First-principles data

r2SCAN gives IrSrSb [I4<sub>1</sub>md] a calculated density of 8.40 g/cc, a crystal binding energy relative to isolated atoms of 4.51 eV/atom and an electronic density of states at the Fermi level N(E<sub>F</sub>) of 0.473 per eV per atom.
r2SCAN+rVV10 predicts that Cu<sub>2</sub>Rh<sub>2</sub>Sb [R-3m] has a calculated density of 10.57 g/cc, a crystal binding energy relative to isolated atoms of 4.66 eV/atom and an electronic density of states at the Fermi level N(E<sub>F</sub>) of 0.611 per eV per atom.